compound; space group; case; theory; surface energy [J/m²]
trigonal FeCo3Ga2 (10-11); P-3m1; terminated by half a layer of Ga over 3 Co; r2SCAN; 2.40
cubic SmPt4In (110); F-43m; terminated by half a layer of Pt over SmPt2In; r2SCAN; 1.32
tetragonal TiNb5Ir2 (110); P-4m2; terminated by half a layer of TiNb over 2 Nb; r2SCAN; 2.84
tetragonal BaIn4 (001); I4/mmm; terminated by half a layer of Ba over In; r2SCAN; 0.68
monoclinic Ba2Ir3O10 (100); C2/m; terminated by half a layer of O over O; r2SCAN; 0.87
orthorhombic Ru2Zn3Sn2 (100); Pnma; terminated by ZnSn (out of RuZnSn2) over RuSn (out of RuZnSn2), Zn, RuZn, RuZn, Zn, RuZnSn2, RuZnSn2 and Zn; r2SCAN; 1.62
C12H8MnN4S2; C2/c; (010) surface, ending in 4 H (out of MnH4S2) over 2 C, 2 C, 2 C, 2 C, 2 H, C2N2, 2 H, MnS2 (out of MnH4S2) and 2 C; r²SCAN+rVV10; 0.26
orthorhombic K3Ag2F7 (001); Ccce; terminated by 2 F over K3Ag2F3; r2SCAN; 0.29
Sc4Se3S2; C2/m; (001) surface, ending in S over Sc; r2SCAN; 0.58
tetragonal CdSb2 (100); I4122; terminated by half a layer of Cd over Sb; r²SCAN+rVV10; 0.55
α-SrSiO3; C2/c; (10-1) surface, ending in O over Sr; r2SCAN; 0.73
orthorhombic Tm(SeO3)Cl (010); Pnma; terminated by O over TmSeOCl; r2SCAN; 0.49
monoclinic CaV2O4 (001); P21/c; terminated by Ca over O; r²SCAN+U; 1.62
orthorhombic Ru7IrO16 (010); Immm; terminated by 4 O over Ru7IrO8; r2SCAN; 1.32
orthorhombic Y3Co2 (010); Pnnm; terminated by Co over Y; r2SCAN; 1.23
cubic rubidium dodecahydro-closo-dodecaborate (331); Fm-3; terminated by H (out of BH) over H (out of BH2), BH (out of B2H), H (out of BH), B (out of BH), B (out of B2H), B, RbH, BH (out of BH2), BH, B (out of BH) and BH2; r2SCAN; 0.11
β-iron monoboride (210); -; terminated by B over Fe; r2SCAN; 2.16
wurtzite magnesium telluride (11-20); -; terminated by MgTe over MgTe; r²SCAN+rVV10; 0.44
monoclinic BaY4Si5O17 (010); P21/m; terminated by half a layer of O over O and Y; r2SCAN; 1.33
orthorhombic ZnVO3 (010); Cmcm; terminated by O over ZnV; r²SCAN+U; 0.81
orthorhombic cesium tetrachlorozincate (100); Pnma; terminated by Cs over 2 Cl, Cl, Zn and Cs; r²SCAN+rVV10; 0.32
orthorhombic triiron boride (100); Pnma; terminated by Fe over B; r2SCAN; 2.93
cubic MnSc2S4 (111); Fd-3m; terminated by half a layer of Sc over Mn and 3 S; r2SCAN; 0.87
monoclinic YCuZn (001); C2/m; terminated by YCu over Zn; r2SCAN; 1.17